Calculated properties

We ran r²SCAN ΔSCF on r²SCAN+rVV10 geometries on a surface Hf atom (bonded to 6 O, and to N of the adsorbate; 3.3 Å below the adsorbate-free surface's top heavy atom) beside intact adsorbed 1,2,4-triazole on OH-terminated amorphous HfO₂ (6.7 OH nm⁻²) (coverage 0.84 per nm²) (remark: its lab check passed, but had no case like this; one small patch, and a learned potential made the glass; its calibration, in a metal, may not carry over; less sure for a transition metal in a compound) and found that its Hf 4f7/2 BE (vs. E_vac of the adsorbate-free surface, one-point calibration to experiment) is 20.82 eV.

When a Hf atom (in Cl3Hf; bonded to 3 Cl, and to 3 N of the surface) of the adsorbed product of the step HfCl4 → HfCl3* + Cl* on clean β-Si₃N₄(0001) slab (coverage 0.67 per nm²) is calculated with PBEsol ΔSCF on r²SCAN+rVV10 geometries (remark: its lab check passed, but had no case like this; the surface is metastable, as it has a lower form; its calibration, in a metal, may not carry over; the product may have lower forms; less sure, as electrons probably drifted into a level that the hole pulls down; less sure for a transition metal in a compound), the Hf 4f7/2 BE (vs. E_vac of the adsorbate-free surface, one-point calibration to experiment) is 22.45 eV.

When a Hf atom (in Cl3Hf; bonded to 3 Cl, and to 3 O of the surface) of reacted HfCl4 (split into Cl3Hf (on O) and Cl (with no bond to the surface)) on AlN(0001) slab with a mixed top termination of 75% Al–OH and 25% Al–H₂O (coverage 1.00 per nm²) is calculated with r²SCAN ΔSCF on r²SCAN+rVV10 geometries (remark: its lab check passed, but had no case like this; the slab has an unscreened polarization field; the surface is metastable, as it has a lower form; the slab's own field lowers the top's lines by roughly 0.55 eV against the substrate's; its calibration, in a metal, may not carry over; other products may be lower; less sure for a transition metal in a compound), the Hf 4f7/2 BE (vs. E_vac of the adsorbate-free surface, one-point calibration to experiment) is 21.96 eV.

When a Hf atom (bonded to 4 O) of gaseous tetramethoxohafnium (Hf(OMe)4) (isolated molecule) is calculated with HSE06 ΔSCF on r²SCAN+rVV10 geometries (remark: its lab check passed, but lacked some of these elements; its calibration, in a metal, may not carry over; less sure for a transition metal in a compound), the Hf 4f7/2 photoelectron peak position on a vacuum-referenced binding-energy scale calibrated with one experimental line is 21.55 eV.

We ran PBEsol ΔSCF on r²SCAN+rVV10 geometries on a Hf atom (in C3H7Cl2HfO; bonded to O and 2 Cl, and to 2 O of the surface) of the adsorbed product of the step O-HfCl3* + iPrOH → O-HfCl2(OiPr)* + HCl (earlier: HfCl4 binds at O-H and loses Cl as HCl) on (101)-oriented α-cristobalite SiO₂ with a single-silanol surface concentration of 4.9 × 10¹⁴ cm⁻² (coverage 0.61 per nm²) (remark: its lab check passed, but had no case like this; its calibration, in a metal, may not carry over; the product may have lower forms; less sure for a transition metal in a compound) and found that its Hf 4f7/2 BE (vs. E_vac of the adsorbate-free surface, one-point calibration to experiment) is 22.31 eV.

When a Hf atom (in C12H33HfN4; bonded to 4 N, and to O of the surface) of reacted Hf(NEtMe)4 (turned into C12H33HfN4 (with H from the slab, on O)) on OH-terminated amorphous Al₂O₃ (7.2 OH nm⁻²) (coverage 0.45 per nm²) is calculated with PBEsol ΔSCF on r²SCAN+rVV10 geometries (remark: its lab check passed, but had no case like this; one small patch, and a learned potential made the glass; the surface is metastable, as it has a lower form; its calibration, in a metal, may not carry over; other products may be lower; less sure for a transition metal in a compound), the Hf 4f7/2 BE (vs. E_vac of the adsorbate-free surface, one-point calibration to experiment) is 20.40 eV.

When a Hf atom (in C9H24HfN3; bonded to 3 N, and to Si of the surface) of the adsorbed product of the step Si-H* + Hf(NEtMe)4 → Si-Hf(NEtMe)3* + HNEtMe on H-covered Si(100)-p(2×1) with all dimers doubly occupied (one H per dimer Si) (coverage 0.85 per nm²) is calculated with PBEsol ΔSCF on r²SCAN+rVV10 geometries (remark: its lab check passed, but had no case like this; its calibration, in a metal, may not carry over; the product may have lower forms; less sure for a transition metal in a compound), the Hf 4f7/2 BE (vs. E_vac of the adsorbate-free surface, one-point calibration to experiment) is 19.78 eV.

We ran RPBE ΔSCF on r²SCAN+rVV10 geometries on a Hf atom (bonded to 4 N, and to Ru of the surface) of intact adsorbed Hf(NMe2)4 on clean Ru(0001) surface (coverage 0.99 per nm²) (remark: its lab check passed, but had no case like this; its calibration, in a metal, may not carry over; less sure for a transition metal in a compound) and found that its binding energy E_b of the hafnium 4f7/2 level with respect to the Fermi energy after calibration to one experimental line is 14.98 eV.